Computed values

1. Pb4MgTi2WO12 in I4/mmm, #139: r2SCAN meta-GGA formation energy per atom -2.30 eV atom⁻¹
2. ScNbPt2Sn2 in Pmn21: r2SCAN meta-GGA r²SCAN bandgap excluding SOC 0.61 eV
3. Mg5AgIn in P4/mmm, #123: r2SCAN meta-GGA imaginary dielectric function ε2 (interband only) at 0.5 eV 58, imaginary dielectric function ε2 (interband only) at 0.75 eV 65, imaginary dielectric function ε2 (interband only) at 1 eV 35, imaginary dielectric function ε2 (interband only) at 1.25 eV 32, imaginary dielectric function ε2 (interband only) at 1.5 eV 34, imaginary dielectric function ε2 (interband only) at 2 eV 14
4. Y2MgNi in P4/mmm: r2SCAN meta-GGA electric field gradient Vzz at Y 1.72 ×10²¹ V/m², electric field gradient asymmetry η at the yttrium nucleus 0.00, electric field gradient Vzz at Mg -0.18 ×10²¹ V/m², electric field gradient asymmetry η at the magnesium nucleus 0.00, Mg quadrupolar coupling magnitude 0.885 MHz, Mg NQR frequency ν_NQR (highest line) 0.266 MHz
5. Cs2NbOCl5 in I4mm, #107: r²SCAN+rVV10 shifted to the HSE06 gap E_onset (direct absorption, α = 1/μm) 3.68 eV, theoretical excess of the optical onset over the energy gap 0.36 eV, E_onset (direct absorption, α = 10/μm) 4.21 eV, direct absorption coefficient at 589 nm 0.00 per μm, ideal solar cell efficiency for a 0.5 μm thick absorber with direct absorption only 0.6 %
6. Nb14RuPt in Cmmm, #65: r2SCAN meta-GGA intraband plasma frequency 5.22 eV, RMS Fermi velocity 4.71 ×10⁵ m/s, interconnect figure of merit ρλ 9.30 ×10⁻¹⁶ Ω m², ωp,min 4.51 eV, largest principal value of ωp 6.10 eV, ρλ along the most favorable axis 7.04 ×10⁻¹⁶ Ω m²
7. C4H14Br4N2Pd in P21/c, #14: r²SCAN+rVV10 electric field gradient Vzz at N 1.35 ×10²¹ V/m², electric field gradient asymmetry η at the nitrogen nucleus 0.28, N quadrupolar coupling magnitude 0.665 MHz, N NQR frequency ν_NQR (highest line) 0.546 MHz
8. Ta2WMo8 in C2/m, #12: r2SCAN meta-GGA theoretical Eg 0.00 eV
9. Y5TiP6 in C2/m, #12: r2SCAN meta-GGA g(EF) 0.22 per eV per atom
10. Ag5ZnSb in P4/mmm, #123, 121Sb Mössbauer spectrum: r2SCAN meta-GGA Sb isomer shift δ (vs. InSb) -1.40 mm/s, nuclear quadrupole coupling constant of antimony -2.25 mm/s, electric field gradient Vzz at Sb 5.14 ×10²¹ V/m², electric field gradient asymmetry η at the antimony nucleus 0.00
11. Y2CuSn4 in Amm2, #38: r2SCAN meta-GGA Y 4d partial density of states at the Fermi level per eV per Y atom 0.45, Cu 3d partial density of states at the Fermi level per eV per Cu atom 0.090, Sn 5s partial density of states at the Fermi level per eV per Sn atom 0.029, Sn 5p partial density of states at the Fermi level per eV per Sn atom 0.20
12. Ca4PdCu in C2/c: r2SCAN meta-GGA 4d-projected electron count per Pd site in the occupied bands 9.7, occupied Pd 4d band center relative to the Fermi level -3.06 eV, 3d-projected electron count per Cu site in the occupied bands 9.9, occupied Cu 3d band center relative to the Fermi level -2.88 eV